Simulation summary

HgZnS<sub>2</sub> (Pna2<sub>1</sub>) was studied in SevenNet-0+D3(BJ) (machine-learned potential), where its formation energy equals -0.52 eV/atom.

N<sub>i</sub> (q = 0) in CaPt<sub>2</sub>O<sub>4</sub> (P4<sub>2</sub>/mmc) (28-atom supercell, elemental reference states) was studied in r²SCAN, where its E<sub>form</sub> equals 2.19 eV.

Within GGA-PBEsol, Re substituting for Ti in TiS2 (I41/amd) (1 in 8) (remark: doubtful) is found to have a total spin moment per cell of 0.420 μ_B and a largest local magnetic moment (spin contribution) of 0.157 μ_B.

Within HSE, a neutral Li vacancy in a sheet of Li2TeI6 (63-atom cell) is found to have a total spin moment per cell of 1 μ_B and a largest local magnetic moment (spin contribution) of 0.091 μ_B.